Calculated properties

Mg$_{2}$MnRuAl$_{2}$ (Cmmm) | optB86b-vdW (remark: doubtful: it includes the strain energy of another functional's geometry) | MgRuAl–MgMnAl mixing energy (Pmmm endmembers as reference): -14.94 meV per atom